DFT results

Crystal	Case	Functional	Remark	Infrared intensity per cell for polarization perpendicular to the surface [km/mol]
α-cristobalite SiO2(101) with 4.9 single silanols per nm²	band of the skeletal bend at C bonded to O and Ru (mixed with the skeletal bend at Ru bonded to seven C and O; antisymmetric Ru-C stretch of C bonded to O and Ru; the 2nd highest in wavenumber of 3 such; one mode per cell) at the reacting site before the step O-Ru(C5H5)(CO)2* + H2O → O-Ru(OH)(CO)2* + CpH (earlier: RuCpEt(CO)2 binds at O-H and loses Et as C2H6), 1.6 nm² cell	DFT-PBEsol	not checked against measurements	0.2